First-principles data

Crystal & Symmetry & Theory & Result \\
\hline
monoclinic Ga3Ir2Sc2Ge & Cm, no. 8 & r2SCAN & imaginary dielectric function ε2 (interband only) at 0.5 eV 45; imaginary dielectric function ε2 (interband only) at 0.75 eV 33; imaginary dielectric function ε2 (interband only) at 1 eV 27; imaginary dielectric function ε2 (interband only) at 1.25 eV 22; imaginary dielectric function ε2 (interband only) at 1.5 eV 19; imaginary dielectric function ε2 (interband only) at 2 eV 17 \\
CaLa2N & R3m & r2SCAN+rVV10 & imaginary dielectric function ε2 (interband only) at 3 eV 3.4; imaginary dielectric function ε2 (interband only) at 5 eV 4.9 \\
orthorhombic NiScSi & Pnma, no. 62 & r2SCAN & imaginary dielectric function ε2 (interband only) at 0.5 eV 56; imaginary dielectric function ε2 (interband only) at 0.75 eV 25; imaginary dielectric function ε2 (interband only) at 1 eV 22; imaginary dielectric function ε2 (interband only) at 1.25 eV 21; imaginary dielectric function ε2 (interband only) at 1.5 eV 16; imaginary dielectric function ε2 (interband only) at 2 eV 19 \\
Heusler AlHfCo2 & - & r2SCAN & imaginary dielectric function ε2 (interband only) at 0.5 eV 12; imaginary dielectric function ε2 (interband only) at 0.75 eV 12; imaginary dielectric function ε2 (interband only) at 1 eV 10; imaginary dielectric function ε2 (interband only) at 1.25 eV 10; imaginary dielectric function ε2 (interband only) at 1.5 eV 14; imaginary dielectric function ε2 (interband only) at 2 eV 17 \\
orthorhombic Pt3NiSc2 & Cmmm, no. 65 & r2SCAN & imaginary dielectric function ε2 (interband only) at 3 eV 17; imaginary dielectric function ε2 (interband only) at 5 eV 9.9 \\
Ca2YPt7P3 & I-4m2 & r2SCAN & imaginary dielectric function ε2 (interband only) at 0.5 eV 25; imaginary dielectric function ε2 (interband only) at 0.75 eV 28; imaginary dielectric function ε2 (interband only) at 1 eV 38; imaginary dielectric function ε2 (interband only) at 1.25 eV 34; imaginary dielectric function ε2 (interband only) at 1.5 eV 34; imaginary dielectric function ε2 (interband only) at 2 eV 20 \\
rhombohedral Cu2IrSr & R-3m, no. 166 & r2SCAN & imaginary dielectric function ε2 (interband only) at 3 eV 10; imaginary dielectric function ε2 (interband only) at 5 eV 4.2 \\
Ni4Cu2Si7 & C2/m & r2SCAN & imaginary dielectric function ε2 (interband only) at 0.5 eV 41; imaginary dielectric function ε2 (interband only) at 0.75 eV 32; imaginary dielectric function ε2 (interband only) at 1 eV 39; imaginary dielectric function ε2 (interband only) at 1.25 eV 32; imaginary dielectric function ε2 (interband only) at 1.5 eV 20; imaginary dielectric function ε2 (interband only) at 2 eV 16 \\
SrCa2Cu2 & Cmc21 & r2SCAN+rVV10 & imaginary dielectric function ε2 (interband only) at 0.5 eV 98; imaginary dielectric function ε2 (interband only) at 0.75 eV 54; imaginary dielectric function ε2 (interband only) at 1 eV 29; imaginary dielectric function ε2 (interband only) at 1.25 eV 19; imaginary dielectric function ε2 (interband only) at 1.5 eV 13; imaginary dielectric function ε2 (interband only) at 2 eV 6.5 \\
rhombohedral SnTiS2 & R-3m, no. 166 & r2SCAN & imaginary dielectric function ε2 (interband only) at 0.5 eV 24; imaginary dielectric function ε2 (interband only) at 0.75 eV 31; imaginary dielectric function ε2 (interband only) at 1 eV 21; imaginary dielectric function ε2 (interband only) at 1.25 eV 16; imaginary dielectric function ε2 (interband only) at 1.5 eV 14; imaginary dielectric function ε2 (interband only) at 2 eV 8.9 \\
hexagonal MnYGe3 & P63/mmc, no. 194 & r2SCAN & imaginary dielectric function ε2 (interband only) at 0.5 eV 56; imaginary dielectric function ε2 (interband only) at 0.75 eV 47; imaginary dielectric function ε2 (interband only) at 1 eV 39; imaginary dielectric function ε2 (interband only) at 1.25 eV 33; imaginary dielectric function ε2 (interband only) at 1.5 eV 24; imaginary dielectric function ε2 (interband only) at 2 eV 25 \\
hexagonal AlPuSiH & P-6m2, no. 187 & r2SCAN & imaginary dielectric function ε2 (interband only) at 0.5 eV 29; imaginary dielectric function ε2 (interband only) at 0.75 eV 24; imaginary dielectric function ε2 (interband only) at 1 eV 27; imaginary dielectric function ε2 (interband only) at 1.25 eV 23; imaginary dielectric function ε2 (interband only) at 1.5 eV 19; imaginary dielectric function ε2 (interband only) at 2 eV 15 \\
monoclinic AlZnAu2 & Cm, no. 8 & r2SCAN & imaginary dielectric function ε2 (interband only) at 0.5 eV 40; imaginary dielectric function ε2 (interband only) at 0.75 eV 53; imaginary dielectric function ε2 (interband only) at 1 eV 39; imaginary dielectric function ε2 (interband only) at 1.25 eV 39; imaginary dielectric function ε2 (interband only) at 1.5 eV 39; imaginary dielectric function ε2 (interband only) at 2 eV 16 \\
rhombohedral Pt2PaLi2 & R-3m, no. 166 & r2SCAN & imaginary dielectric function ε2 (interband only) at 0.5 eV 50; imaginary dielectric function ε2 (interband only) at 0.75 eV 29; imaginary dielectric function ε2 (interband only) at 1 eV 27; imaginary dielectric function ε2 (interband only) at 1.25 eV 29; imaginary dielectric function ε2 (interband only) at 1.5 eV 22; imaginary dielectric function ε2 (interband only) at 2 eV 16 \\
Pd2Cu5Ag & I4/mmm & r2SCAN & imaginary dielectric function ε2 (interband only) at 3 eV 9.3; imaginary dielectric function ε2 (interband only) at 5 eV 4.8 \\
rhombohedral Ni9ZrLa2 & R-3m, no. 166 & r2SCAN & imaginary dielectric function ε2 (interband only) at 0.5 eV 73; imaginary dielectric function ε2 (interband only) at 0.75 eV 62; imaginary dielectric function ε2 (interband only) at 1 eV 63; imaginary dielectric function ε2 (interband only) at 1.25 eV 42; imaginary dielectric function ε2 (interband only) at 1.5 eV 33; imaginary dielectric function ε2 (interband only) at 2 eV 25 \\
tetragonal AlFe6Ti & P4/mmm, no. 123 & r2SCAN & imaginary dielectric function ε2 (interband only) at 0.5 eV 62; imaginary dielectric function ε2 (interband only) at 0.75 eV 62; imaginary dielectric function ε2 (interband only) at 1 eV 45; imaginary dielectric function ε2 (interband only) at 1.25 eV 38; imaginary dielectric function ε2 (interband only) at 1.5 eV 33; imaginary dielectric function ε2 (interband only) at 2 eV 24 \\
orthorhombic ZnCu3La3 & Cmcm, no. 63 & r2SCAN & imaginary dielectric function ε2 (interband only) at 0.5 eV 122; imaginary dielectric function ε2 (interband only) at 0.75 eV 76; imaginary dielectric function ε2 (interband only) at 1 eV 57; imaginary dielectric function ε2 (interband only) at 1.25 eV 41; imaginary dielectric function ε2 (interband only) at 1.5 eV 29; imaginary dielectric function ε2 (interband only) at 2 eV 17 \\
tetragonal FeVTi2 & P4/mmm, no. 123 & r2SCAN & imaginary dielectric function ε2 (interband only) at 3 eV 21; imaginary dielectric function ε2 (interband only) at 5 eV 9.4 \\
tetragonal AlWNb14 & P4/mmm, no. 123 & r2SCAN & imaginary dielectric function ε2 (interband only) at 0.5 eV 107; imaginary dielectric function ε2 (interband only) at 0.75 eV 79; imaginary dielectric function ε2 (interband only) at 1 eV 53; imaginary dielectric function ε2 (interband only) at 1.25 eV 42; imaginary dielectric function ε2 (interband only) at 1.5 eV 31; imaginary dielectric function ε2 (interband only) at 2 eV 19 \\
SrNiGe2 & Cmcm & r2SCAN & imaginary dielectric function ε2 (interband only) at 3 eV 11; imaginary dielectric function ε2 (interband only) at 5 eV 6.4 \\
NbV2Ru3 & P4/mmm & r2SCAN & imaginary dielectric function ε2 (interband only) at 3 eV 34; imaginary dielectric function ε2 (interband only) at 5 eV 13 \\
tetragonal Pt7YGe2 & I4/mmm, no. 139 & r2SCAN & imaginary dielectric function ε2 (interband only) at 0.5 eV 59; imaginary dielectric function ε2 (interband only) at 0.75 eV 39; imaginary dielectric function ε2 (interband only) at 1 eV 26; imaginary dielectric function ε2 (interband only) at 1.25 eV 20; imaginary dielectric function ε2 (interband only) at 1.5 eV 23; imaginary dielectric function ε2 (interband only) at 2 eV 26 \\
Ca2Au & C2/m & r2SCAN & imaginary dielectric function ε2 (interband only) at 3 eV 2.3; imaginary dielectric function ε2 (interband only) at 5 eV 3.4 \\
monoclinic Ag3Pd2Sr4 & C2/m, no. 12 & r2SCAN & imaginary dielectric function ε2 (interband only) at 3 eV 4.9; imaginary dielectric function ε2 (interband only) at 5 eV 3.3 \\
Ba3Sn2Sb4 & C2/m & r2SCAN+rVV10 & imaginary dielectric function ε2 (interband only) at 3 eV 14; imaginary dielectric function ε2 (interband only) at 5 eV 6.5 \\
monoclinic BiSn2Y6Se3 & C2/m, no. 12 & r2SCAN+rVV10 & imaginary dielectric function ε2 (interband only) at 3 eV 9.5; imaginary dielectric function ε2 (interband only) at 5 eV 8.4 \\
orthorhombic Ga8Cu3Ni2 & Cmmm, no. 65 & r2SCAN & imaginary dielectric function ε2 (interband only) at 0.5 eV 87; imaginary dielectric function ε2 (interband only) at 0.75 eV 31; imaginary dielectric function ε2 (interband only) at 1 eV 15; imaginary dielectric function ε2 (interband only) at 1.25 eV 10; imaginary dielectric function ε2 (interband only) at 1.5 eV 9.6; imaginary dielectric function ε2 (interband only) at 2 eV 19 \\
Ta3Mn4Al & P4/mmm & r2SCAN & imaginary dielectric function ε2 (interband only) at 0.5 eV 32; imaginary dielectric function ε2 (interband only) at 0.75 eV 30; imaginary dielectric function ε2 (interband only) at 1 eV 32; imaginary dielectric function ε2 (interband only) at 1.25 eV 32; imaginary dielectric function ε2 (interband only) at 1.5 eV 30; imaginary dielectric function ε2 (interband only) at 2 eV 29 \\
hexagonal In3Cu3Mg2 & P63/mcm, no. 193 & r2SCAN & imaginary dielectric function ε2 (interband only) at 3 eV 6.9; imaginary dielectric function ε2 (interband only) at 5 eV 3.0 \\
tetragonal Ir5ZrY4 & P4/mmm, no. 123 & r2SCAN & imaginary dielectric function ε2 (interband only) at 3 eV 9.4; imaginary dielectric function ε2 (interband only) at 5 eV 12 \\
tetragonal Ni2Co & I41/amd, no. 141 & r2SCAN & imaginary dielectric function ε2 (interband only) at 0.5 eV 82; imaginary dielectric function ε2 (interband only) at 0.75 eV 52; imaginary dielectric function ε2 (interband only) at 1 eV 37; imaginary dielectric function ε2 (interband only) at 1.25 eV 30; imaginary dielectric function ε2 (interband only) at 1.5 eV 27; imaginary dielectric function ε2 (interband only) at 2 eV 23 \\